Calculated properties

[HSE] MgGaAs (C2, No. 5): calculated min. direct gap = 0.65 eV, bandgap calculated with spin–orbit coupling (SOC) = 0.51 eV
[HSE] Ba₂Fe₂P₂N (C2/m, No. 12): calculated min. direct gap = 1.29 eV